Simulation summary

ωB97M(2) with measured sublimation enthalpies gives the reaction Rh(acac)(cod)(g) + 67/6 O3(g) → Rh(s) + 13 CO2(g) + 19/2 H2O(g) (acac: acetylacetonate, cod: 1,5-cyclooctadiene) (remark: the same calculation in ωB97M-V missed its lab check) an enthalpy change of the reaction at 298 K of -93.12 eV.